Calculated properties

Tl2CeDySe4 (space group P2/m, No. 10) | HSE06 hybrid DFT (remark: 4f levels left out) | computed smallest direct gap: 1.99 eV
K4AgF5 (space group I4/m) | HSE06 hybrid DFT | computed smallest direct gap: 4.91 eV | computed band gap with SOC: 4.74 eV